- Y2Cu3Al (Fmmm, orthorhombic): DFT-r2SCAN interband ε2 (0.5 eV) 92, interband ε2 (0.75 eV) 55, interband ε2 (1 eV) 31, interband ε2 (1.25 eV) 20, interband ε2 (1.5 eV) 16, interband ε2 (2 eV) 7.1
- Ba2CaPd4In3 (P-4m2): DFT-r2SCAN interband ε2 (3 eV) 7.8, interband ε2 (5 eV) 3.8
- YZn4 (Cmcm): DFT-r2SCAN interband ε2 (0.5 eV) 97, interband ε2 (0.75 eV) 72, interband ε2 (1 eV) 42, interband ε2 (1.25 eV) 25, interband ε2 (1.5 eV) 16, interband ε2 (2 eV) 7.3
- TiNiIrZn (I-4m2): DFT-r2SCAN interband ε2 (3 eV) 18, interband ε2 (5 eV) 8.2
- Ti3Pd12Zn (P4/mmm): DFT-r2SCAN interband ε2 (0.5 eV) 34, interband ε2 (0.75 eV) 16, interband ε2 (1 eV) 25, interband ε2 (1.25 eV) 38, interband ε2 (1.5 eV) 50, interband ε2 (2 eV) 43
- PtAuGa2 (C2/m, monoclinic): DFT-r2SCAN interband ε2 (3 eV) 10, interband ε2 (5 eV) 7.4
- BaIn2GaGe (Imm2, orthorhombic): DFT-r2SCAN interband ε2 (0.5 eV) 38, interband ε2 (0.75 eV) 41, interband ε2 (1 eV) 33, interband ε2 (1.25 eV) 29, interband ε2 (1.5 eV) 27, interband ε2 (2 eV) 25
- Sr2Mg3Al (R-3m, rhombohedral): DFT-r2SCAN interband ε2 (3 eV) 6.6, interband ε2 (5 eV) 2.3
- Ce2CoRu3 (R-3m, rhombohedral): DFT-r2SCAN interband ε2 (0.5 eV) 91, interband ε2 (0.75 eV) 77, interband ε2 (1 eV) 65, interband ε2 (1.25 eV) 60, interband ε2 (1.5 eV) 54, interband ε2 (2 eV) 35
- Ca2CuGe6 (Amm2, orthorhombic): DFT-r2SCAN interband ε2 (0.5 eV) 68, interband ε2 (0.75 eV) 39, interband ε2 (1 eV) 26, interband ε2 (1.25 eV) 27, interband ε2 (1.5 eV) 22, interband ε2 (2 eV) 14
- Zr5Si3Sb (P63/mcm, hexagonal): DFT-r2SCAN interband ε2 (0.5 eV) 42, interband ε2 (0.75 eV) 41, interband ε2 (1 eV) 35, interband ε2 (1.25 eV) 29, interband ε2 (1.5 eV) 26, interband ε2 (2 eV) 21
- Mg3Ag4Ga (I4/mmm, tetragonal): DFT-r2SCAN interband ε2 (3 eV) 8.1, interband ε2 (5 eV) 2.1